Calculated properties

LAK gives the (10-10) surface of InAl2P2As (P63mc) (10.4 Å film) an ionization energy of 5.10 eV.
r²SCAN predicts that a sheet of SbSeCl (P3m1) (3 layers) (remark: doubtful) has an ionization energy of 4.42 eV.
HSE predicts that the Cs2PdH4 (100) surface (P42/mnm, #136) (15.3 Å thin film) has an ionization energy of 4.88 eV.
HLE17 predicts that the (11-20) surface of Cs4BeP2 (R-3m) (12.0 Å film) has an ionization energy of 2.53 eV.
DFT-LDA gives the (001) surface of SrReF6 (Fm-3m) (13.0 Å film) an ionization energy of 4.84 eV.
HSEsol predicts that Al_{Si} in a sheet of SiP (site fraction 1/32) (remark: doubtful) has an ionization energy of 6.37 eV.
r2SCAN+rVV10 gives the (11-20) surface of ZnMoN2 (P63/mmc) (5.8 Å film) an ionization energy of 4.08 eV.
HISS gives the ordered Mg0.2Hg0.8Te (010) surface (R3m, #160) (4.6 Å thin film) an ionization energy of 5.82 eV.